Computed values

Calculations on Hf₃Si₃N₈ in C2 with GGA-PBE yield a mean electron effective mass of 0.63 m_e.